DFT results

Task: estimate the transition-state theory on r2SCAN+rVV10 (no better than guessing on published processes) result for the initial uptake of bis(tert-butylimido)bis(dimethylamido)molybdenum after the inhibitor acetylacetone (enol) (100 Pa; a layer with a one-molecule gap in each cell wherever it stays) on clean TiN(100) vs. a-SiO2 with 4.1 OH/nm² (p_precursor = 10 Pa) (remark: this method missed its lab check on sticking probabilities; first steps on ideal surfaces, not a film's selectivity; one patch of a glass that a learned potential made; the slab has a lower form; this approach missed its lab check on selectivity; uptake on SiO2 may be too high; uptake on TiN(100) is rough).
Answer: log10 of the uptake rate on TiN(100) over that on SiO2 (150 °C) -30.8, log10 of the uptake rate on TiN(100) over that on SiO2 (250 °C) -27.1 and log10 of the uptake rate on TiN(100) over that on SiO2 (350 °C) -24.5